Compound & System & Method & Remark & Molecular adsorption energy (negative if bound) [eV] \\
\hline
clean Ru(0001) & bis(ethylcyclopentadienyl)ruthenium adsorbed on a full inhibitor layer of iodoethane (bound by EtI → C2H4* + I* + ½ H2; 2.5 per nm²), in-plane cell area 1.57 nm² & r2SCAN+rVV10 & not checked against measurements & -0.98 \\
amorphous SiO$_2$ with 4.1×10¹⁴ OH/cm² & (cyclopentadienyl)tris(dimethylamido)hafnium adsorbed on a full inhibitor layer of butanoic acid (bound by nPrCOOH + OH* → C4H7O2* + H2O; 3.4 per nm²), in-plane cell area 1.45 nm² & ωB97M-V//r2SCAN+rVV10 & not checked against measurements; one patch of a glass that a learned potential made; the slab has a lower form & -0.97 \\
hydroxylated monoclinic ZrO2(-111), with 4.5 bridging OH per nm² & bis(ethylcyclopentadienyl)ruthenium adsorbed on a full inhibitor layer of (dimethylamino)trimethylsilane (bound by SiMe3(NMe2) + H* → SiC3H9* + C2H7N; 3.0 per nm²), 1.33 nm² cell & HSE06-D3(BJ)//r2SCAN+rVV10 & not checked against measurements & -0.66 \\
H/Si$_{0.5}$Ge$_{0.5}$(100)-(2×1) (two H per dimer, one on each atom) & Si2H6 adsorbed, in-plane cell area 1.22 nm² & r2SCAN+rVV10 & not checked against measurements; one random arrangement of the alloy & -0.36 \\
clean C54-TiSi$_2$(001) & HfCl4 adsorbed on a full inhibitor layer of 3-hexyne (bound by hexyne → C6H9* + H*; 2.6 per nm²), in-plane cell area 1.57 nm² & rev-vdW-DF2//r2SCAN+rVV10 & not checked against measurements; the slab has a lower form & -0.37 \\
clean W(110) & Mo(CO)6 adsorbed on a full inhibitor layer of pyridine (bound by pyridine → C5H4N* + ½ H2; 4.7 per nm²), in-plane cell area 1.48 nm² & optB88-vdW//r2SCAN+rVV10 & not checked against measurements & -0.54 \\
amorphous HfO$_2$ with 6.7×10¹⁴ OH/cm² & tetrakis(tert-butoxo)hafnium adsorbed on a full inhibitor layer of butylphosphonic acid (bound by BuPO3H2 + OH* → PC4H10O3* + H2O; 3.3 per nm²), in-plane cell area 1.19 nm² & ωB97M-V//r2SCAN+rVV10 & not checked against measurements; crowded by its periodic images; one patch of a glass that a learned potential made & -1.15 \\
amorphous Al$_2$O$_3$ with 7.2×10¹⁴ OH/cm² & WCl5 adsorbed on a full inhibitor layer of (dimethylamino)trimethylsilane (bound by SiMe3(NMe2) + H* → SiC3H9* + C2H7N; 2.7 per nm²), less one molecule per cell,, in-plane cell area 1.11 nm² & optB88-vdW//r2SCAN+rVV10 & not checked against measurements; one patch of a glass that a learned potential made; the slab has a lower form & -1.69 \\
amorphous Si3N4 with 4.3 NH2 and 4.3 NH per nm² & tricarbonyl(2,3-dimethylbutadiene)ruthenium adsorbed on a full inhibitor layer of acetic acid (bound by AcOH + NH2* → C2H3O2* + NH3; 4.3 per nm²), less one molecule per cell,, 1.16 nm² cell & ωB97M-V//r2SCAN+rVV10 & not checked against measurements; one patch of a glass that a learned potential made; the slab has a lower form & -0.82 \\
amorphous MoO$_3$ with 4.1 OH/nm² (model of the native oxide on Mo) & bis(dimethylamino)dimethylsilane adsorbed, in-plane cell area 1.46 nm² & rev-vdW-DF2//r2SCAN+rVV10 & not checked against measurements; an electron probably moves on adsorption; one patch of a glass that a learned potential made; the adsorbed molecule is an ion & -0.96 \\
clean TiN(100) surface & (2,4-dimethylpentadienyl)(ethylcyclopentadienyl)ruthenium adsorbed on a full inhibitor layer of pyridine (bound by pyridine → C5H4N* + ½ H2; 4.5 per nm²), less one molecule per cell,, in-plane cell area 1.78 nm² & r2SCAN+rVV10 & not checked against measurements; its electronic state is in doubt & -0.68 \\
clean Mo(110) & (dimethylamino)dimethyl(3,3,3-trifluoropropyl)silane adsorbed, in-plane cell area 1.12 nm² & optB88-vdW//r2SCAN+rVV10 & not checked against measurements & -1.33 \\
bare Co(0001) & tricarbonyl(trimethylenemethane)ruthenium adsorbed on a full inhibitor layer of (dimethylamino)trimethylsilane (bound by SiMe3(NMe2) → SiC5H14N* + ½ H2; 2.0 per nm²), less one molecule per cell,, 1.47 nm² cell & rev-vdW-DF2//r2SCAN+rVV10 & not checked against measurements & -2.84 \\
model native oxide of W: a-WO$_3$, 4.1 OH nm⁻² & tricarbonyl(trimethylenemethane)ruthenium adsorbed on a full inhibitor layer of (dimethylamino)trimethylsilane (bound by SiMe3(NMe2) + H* → SiC3H9* + C2H7N; 2.7 per nm²), less one molecule per cell,, in-plane cell area 1.46 nm² & optB88-vdW//r2SCAN+rVV10 & not checked against measurements; one patch of a glass that a learned potential made & -0.94 \\
amorphous TiO$_2$ with 4.1×10¹⁴ OH/cm² & TiCl4 adsorbed on a full inhibitor layer of butanethiol (bound by BuSH + OH* → C4H9S* + H2O; 2.7 per nm²), less one molecule per cell,, in-plane cell area 1.46 nm² & rev-vdW-DF2//r2SCAN+rVV10 & not checked against measurements; one patch of a glass that a learned potential made & -1.26 \\
clean Cu(111) & p-toluidine adsorbed, in-plane cell area 0.88 nm² & r2SCAN+rVV10 & - & -1.32 \\